DFT results

- Fe5Al3O12 (space group P1): GGA-PBE calculated density 4.71 g/cm³, decomposition energy (negative if stable) 74 meV per atom, cohesive energy E_c 5.46 eV per atom
- orthorhombic NiPTa₂ (space group No. 62): r²SCAN calculated density 13.17 g/cm³, decomposition energy (negative if stable) -5 meV per atom, cohesive energy E_c 6.75 eV per atom, total DOS at the Fermi energy 0.45 per eV per atom
- orthorhombic AgCu₂I₃ (space group No. 67): r²SCAN+rVV10 calculated density 6.03 g/cm³, decomposition energy (negative if stable) 21 meV per atom, cohesive energy E_c 2.82 eV per atom
- orthorhombic CoFeSi (space group No. 62): GGA-PBE calculated density 7.20 g/cm³, decomposition energy (negative if stable) 71 meV per atom, cohesive energy E_c 5.20 eV per atom, total DOS at the Fermi energy 1.04 per eV per atom